First-principles data

crystal	symmetry	functional	bulk modulus [GPa]
LiNbRhTl intermetallic	No. 216	optB88-vdW	136
Mn2Ni4SiGe	No. 123	PBEsol	190
HfTi3Bi2P2 (hafnium titanium bismuth phosphide)	No. 156	PBEsol	116
UPd4Sn intermetallic	No. 216	MACE-MPA-0 (machine-learned potential)	134